With WC, we obtain for Cd1 Sn2 Te3(10-10) surface [P-3m1, trigonal] (d_slab = 3.9 Å) an electron affinity χ of 4.15 eV. With DFT-LDA, we obtain for the (110) surface of NbNiSi [F-43m] (9.8 Å film) a mean nearest-neighbor separation of 2.353 Å, a slab thickness between the outermost nuclei of 8.078 Å and a separation of the closest pair of atoms of 2.283 Å. Calculations on the (11-20) surface of MgZn2S3 [P3m1] (3.9 Å film) with DFT (PBEsol) yield a valence band maximum below the vacuum level of 6.19 eV. Calculations on FePtNi2 [P-6m2] with SevenNet-l3i5 (machine-learned potential) yield an elastic constant C44 of 73.41 GPa, a Poisson's ratio (Hill) of 0.321, a vL (polycrystal) of 4.526 km/s, a S-wave velocity of the polycrystalline material of 2.325 km/s and a ΘD (elastic) of 333.2 K. Experimentally, bulk LiCl (rock salt, Fm-3m) has a band gap of 9.4 eV (mostly low-temperature values). Calculations on rock-salt LiCl(110) surface [Fm-3m, cubic] (d_slab = 3.6 Å) with HSE06@PBE yield a theoretical E_gap of 6.46 eV. Calculations on Ag1 C2 Zn1 Zr1(100) surface [I-4m2, tetragonal] (d_slab = 6.1 Å) with r2SCAN+D3(BJ)-ATM yield a theoretical E_gap of 0.00 eV. Calculations on the neutral Li_i defect in Cl5 K1 Sn2 [Fmmm, orthorhombic] (32-atom cell, μi = μi(pure element)) with DFT (PBE) yield a defect formation energy of -0.76 eV. Calculations on SnSi2 [I41/amd] with PET-OMAD-S (machine-learned potential) yield a formation energy from the elements of 0.19 eV/atom. Calculations on the Fe_Mo defect (next to 2 S and 4 Se) in ordered MoS1.5Se0.5 [Imm2, orthorhombic] (1/8 substitution) with r2SCAN+D3(BJ) yield an a of 3.192 Å, a b-axis lattice constant of 24.93 Å, a unit cell dimension c of 5.559 Å, an average distance from the impurity site to the 6 nearest atoms of 2.414 Å and a relative change in mean atomic volume of -0.445 %. With PET-OMAD-S+D3(BJ) (machine-learned potential), we obtain for As3 B4 N1 [P-43m, cubic] a volume of 11.2 Å^3/atom. Calculations on Ag1 Au1 [P4/mmm, tetragonal] with DFT (PBEsol) yield an electronic DOS in a window of about ±0.4 eV centered on the Fermi energy of 0.262 states/eV per atom and an alloy formation energy referenced to the Fm-3m phases of silver and gold of -62.32 meV per atom. Calculations on Ba2TiSnO6 [P4/mmm] with DFT (PBE) yield a volume of 13.9 Å^3/atom. Calculations on the neutral Al_Cu defect in Ag1 Al1 Cu1 [Imm2, orthorhombic] (27 atoms/cell) with AM05 yield an electronic DOS in a window of about ±0.4 eV centered on the Fermi energy of 0.229 states/eV per atom. With DFT (PBEsol), we obtain for Hf1 Se4 Ta1 [P2/m, monoclinic] an electronic DOS in a window of about ±0.2 eV centered on the Fermi energy of 0.341 states/eV per atom. With DFT (PBE), we obtain for a sheet of Ga1 Sb3 Se4 Te2 (remark: doubtful) a valence band maximum below the vacuum level of 5.06 eV. Calculations on Na substituting for Li in wurtzite LiBr [P63mc] (1 in 18) with r2SCAN meta-GGA yield a substitution energy of 0.17 eV.